transition-state theory on r2SCAN+rVV10 run on a-SiO2 (4.1 OH/nm²), tricarbonyl(trimethylenemethane)ruthenium adsorbed on a full inhibitor layer of (3-aminopropyl)triethoxysilane (bound by APTES + H* → SiC7H18NO2* + C2H6O; 1.4 per nm²), simulation cell cross-section 1.45 nm² (remark: not checked against measurements; one patch of a glass that a learned potential made; the slab has a lower form; with estimated vibrations) finished: Arrhenius activation energy of molecular desorption (250 °C) = 0.52 eV, log10 of the prefactor of molecular desorption in s⁻¹ (250 °C) = 17.6, log10 of the rate constant of molecular desorption in s⁻¹ (150 °C) = 11.3, log10 of the rate constant of molecular desorption in s⁻¹ (250 °C) = 12.5
transition-state theory on ωB97M-V//r2SCAN+rVV10 run on a-Si3N4 with an areal density of 4.3 per nm² for NH2 and 4.3 per nm² for NH, CF3C2H4SH adsorbed, simulation cell cross-section 1.16 nm² (remark: not checked against measurements; one patch of a glass that a learned potential made; the slab has a lower form) finished: Arrhenius activation energy of molecular desorption (250 °C) = 0.68 eV, log10 of the rate constant of molecular desorption in s⁻¹ (150 °C) = 9.5, log10 of the rate constant of molecular desorption in s⁻¹ (250 °C) = 11.0, log10 of the rate constant of molecular desorption in s⁻¹ (350 °C) = 12.1, log10 of the rate constant of molecular desorption in s⁻¹ (450 °C) = 12.8